Calculated properties

Formula; Space group; Theory; Result
orthorhombic Sn3HfO8; Cmmm; DFT-PBEsol; "lowest zone-center optical phonon frequency (negative if imaginary) 93.78 cm^-1; average lattice thermal conductivity at room temperature 24.43 W/m-K; Tr(κL)/3 at room temperature with zero isotopic mass variance 25.08 W/m-K"
SrCaIr4Ge4; Cmmm; DFT-HSE06; lowest zone-center optical phonon frequency (negative if imaginary) 81.31 cm^-1